According to r²SCAN, monoclinic Au6 In2 Sn1 [C2/m, no. 12] has a density of states within about 0.4 eV of the Fermi energy of 0.319 states/eV per atom.
At the HSE06 level, the point defect Ni_Co (next to 4 Co, 4 Ru and 4 Ta) in tetragonal Co3 Ru3 Ta2 [P4mm, no. 99] (on 1 of 12 sublattice sites) shows a density of states within about 0.4 eV of the Fermi energy of 0.583 states/eV per atom.
According to vdW-DF3-opt1, tetragonal Au3 Pt12 V1 [P4/mmm, no. 123] has a density of states within about 0.4 eV of the Fermi energy of 1.104 states/eV per atom.
At the HSEsol level, cubic La4 Si3 [I-43d, no. 220] shows a density of states within about 0.4 eV of the Fermi energy of 0.332 states/eV per atom.
At the r²SCAN level, rhombohedral Au1 P8 Pd3 [R-3, no. 148] shows a density of states within about 0.4 eV of the Fermi energy of 0.350 states/eV per atom.
According to LDA, the neutral point defect Vac_Se in hexagonal Sc1 Se1 [P6_3/mmc, no. 194] (periodic cell with 36 atoms) has a density of states within about 0.4 eV of the Fermi energy of 0.730 states/eV per atom.
At the HSE12s level, Ni6AgS8 [R-3] shows a density of states within about 0.4 eV of the Fermi energy of 0.400 states/eV per atom.
According to r²SCAN, the point defect Zn_Ag in cubic Ag1 F6 Fr2 [Fm-3m, no. 225] (on 1 of 4 sublattice sites) (remark: doubtful: a missing or small moment may come from starting with too little spin, or none) has a density of states within about 0.4 eV of the Fermi energy of 0.572 states/eV per atom.
According to PBEsol, tetragonal Mo1 O6 Ti1 V1 [P4_2nm, no. 102] has a density of states within about 0.4 eV of the Fermi energy of 0.434 states/eV per atom.
According to r2SCAN+SOC, Sr2Au4Al3Ge [P-4m2] has a density of states within about 0.4 eV of the Fermi energy of 0.392 states/eV per atom.
At the PBEsol level, the point defect Sn_Sc in B1 ScS (on 1 of 16 sublattice sites) shows a density of states within about 0.4 eV of the Fermi energy of 0.492 states/eV per atom.
According to HSE06, tetragonal Cu2 Ga1 La1 Sn1 [P4/nmm, no. 129] has a density of states within about 0.4 eV of the Fermi energy of 0.356 states/eV per atom.
At the revTPSS level, the neutral point defect Vac_Pt (4-fold site) in tetragonal Ba2 Ge4 Pd1 Pt3 [P-4m2, no. 115] (periodic cell with 30 atoms) shows a density of states within about 0.4 eV of the Fermi energy of 0.551 states/eV per atom.
At the PBEsol level, a neutral C vacancy in ScFeCo2C [P4/mmm] (30-atom cell) shows a density of states within about 0.4 eV of the Fermi energy of 0.923 states/eV per atom, a spin polarization near the Fermi level of -37.43 %, a total spin moment per cell of 9.148 Bohr magnetons and a highest spin magnetic moment among all atomic sites of 1.264 Bohr magnetons.
According to r²SCAN, the point defect Mo_Cr in tetragonal Cr2 Mn3 V1 [P4/mmm, no. 123] (on 1 of 8 sublattice sites) has a density of states within about 0.4 eV of the Fermi energy of 1.156 states/eV per atom.
At the HISS level, Pt substituting for Si in YSi2 [P6/mmm] (1 in 16) shows a density of states within about 0.4 eV of the Fermi energy of 0.362 states/eV per atom.